Computed values

1. PbTi(BO$_{3}$)$_{2}$ (space group R-3): HSE06 B (HSE06) 121 GPa, elastic shear modulus μ at the HSE06 level 54 GPa, HSE06 Young's modulus 141 GPa
2. Ag$_{2}$GaBO$_{4}$ (space group I-4): HSE06 B (HSE06) 146 GPa, elastic shear modulus μ at the HSE06 level 42 GPa, HSE06 Young's modulus 115 GPa
3. Sb$_{4}$Te$_{2}$S (space group R-3m): HSE06+D3 (remark: relaxed again to a c axis 11% shorter than its try's) B (HSE06) 54 GPa, elastic shear modulus μ at the HSE06 level 28 GPa, Young's modulus of elasticity 72.3 GPa
4. anti-ThCr2Si2-type Gd$_{2}$BiO$_{2}$: HSE06 B (HSE06) 72.3 GPa, elastic shear modulus μ at the HSE06 level 35 GPa, HSE06 Young's modulus 91 GPa